First-principles data

We ran CHGNet 0.3.0 (machine-learned potential) on Bi2RuVO6 (bismuth ruthenium vanadium oxide) (P4/mmm, No. 123) and found that its volume per atom is 12 Å³/atom.
When LiInBr4 (P3m1) is calculated with r2SCAN+D4 (remark: doubtful: it includes the strain energy of another functional's geometry), the E_f is -1.1 eV atom⁻¹.
We ran revPBE on Pb2SiGe3 (P3m1, No. 156) and found that its electronic density of states near the Fermi level (within about 0.2 eV) is 0.157 states/eV per atom.
When calcium nitride chloride (R-3m, No. 166) (-2% uniaxial strain along [0001]) is calculated with PBEsol, the volume per atom is 18 Å³/atom.
We ran PBE+U on CaZn3Mn4O12 (calcium zinc manganese oxide) (Im-3, No. 204) and found that its lattice parameter along the a axis is 7.387 Å.
When Ni2BaAsP (I4mm, No. 107) is calculated with PBEsol, the electronic density of states near the Fermi level (within about 0.2 eV) is 0.752 states/eV per atom.
We ran CHGNet 0.3.0 (machine-learned potential) on Hf2TiNbO8 (hafnium titanium niobium oxide) (Cm, No. 8) and found that its volume per atom is 14 Å³/atom.
When rutile-type nickel(II) fluoride (+1.6% biaxial strain in the (001) plane) is calculated with PBEsol, the softest optical mode frequency at q = 0 (negative if unstable) is 81.85 cm-1.